DFT results

DFT-PBEsol run on cubic Rb2LiMoF6 (Fm-3m, No. 225) finished: min. optical phonon freq. at Γ (imag. as negative) = 93.06 cm⁻¹
DFT (r2SCAN) run on rhombohedral RuPtNiSi3 (R3m, No. 160) finished: min. optical phonon freq. at Γ (imag. as negative) = 75.16 cm⁻¹
DFT (r2SCAN) run on tetragonal Ti2Bi (I4/mmm, No. 139), ε_biax = +1% in the (100) plane finished: min. optical phonon freq. at Γ (imag. as negative) = 70.69 cm⁻¹
DFT-PBEsol run on tetragonal Na2TeCl4I2 (I4/m, No. 87) finished: min. optical phonon freq. at Γ (imag. as negative) = -31.68 cm⁻¹
Stillinger-Weber (force field) run on trigonal Cd3ZnS3Te (P3m1, No. 156), ε_biax = -3% in the (0001) plane finished: min. optical phonon freq. at Γ (imag. as negative) = 46.33 cm⁻¹
r2SCAN+D3(BJ) run on monoclinic NO2 (P21/c) finished: min. optical phonon freq. at Γ (imag. as negative) = 50.38 cm⁻¹
r2SCAN+rVV10 run on orthorhombic Ge2S3Te (Pmn2_1, No. 31) finished: min. optical phonon freq. at Γ (imag. as negative) = 11.99 cm⁻¹
DFT (r2SCAN) run on tetragonal YCrSi (P4/nmm, No. 129) (remark: not the ground state; doubtful) finished: min. optical phonon freq. at Γ (imag. as negative) = 77.53 cm⁻¹
DFT-PBEsol run on orthorhombic Ta2Fe2Ir3Rh (Fmmm, No. 69) finished: min. optical phonon freq. at Γ (imag. as negative) = 74.27 cm⁻¹
PET-OMAD-S (machine-learned potential) run on trigonal Pb2HgS2Se (P-3m1, No. 164) finished: min. optical phonon freq. at Γ (imag. as negative) = 45.88 cm⁻¹
rVV10 run on alpha-WCl6, under 8 GPa pressure finished: min. optical phonon freq. at Γ (imag. as negative) = 117.5 cm⁻¹
MACE-MPA-0 (machine-learned potential) run on tetragonal AlNbO4 (I4_1md, No. 109), applied [001]–[100] shear of +1.5% finished: min. optical phonon freq. at Γ (imag. as negative) = 114.9 cm⁻¹
hybrid DFT (HSE06) run on tetragonal Li2TlPO4 (I-42m, No. 121) finished: min. optical phonon freq. at Γ (imag. as negative) = 45.60 cm⁻¹
DFT-PBEsol run on orthorhombic Mo2Ru3Al2Rh (Amm2, No. 38) finished: min. optical phonon freq. at Γ (imag. as negative) = 51.42 cm⁻¹, e-ph coupling constant = 0.529, mean free path l_e of conduction electrons at 300 K = 4.834 nm
SevenNet-l3i5 (machine-learned potential) run on rhombohedral Mg2AsSbO6 (R-3, No. 148) finished: min. optical phonon freq. at Γ (imag. as negative) = -204.9 cm⁻¹
DFT-PBEsol run on kesterite Ag2ZnSiS4, +0.8% [110] uniaxial strain finished: min. optical phonon freq. at Γ (imag. as negative) = 31.37 cm⁻¹